Computed values

| Crystal | Case | Method | Remark | Full width at half maximum of the emission band at 0 K for hole capture at charge -1 [eV] |
|---|---|---|---|---|
| wurtzite AlN | vacancy–Mg complex (Vac_{Al}–Mg_{Al}), total magnetic moment 2 μB for q = 0 and 3 μB for q = -1 | HISS | the spin is unsure; may be a broken-symmetry spin state; such values missed their lab check | 0.58 |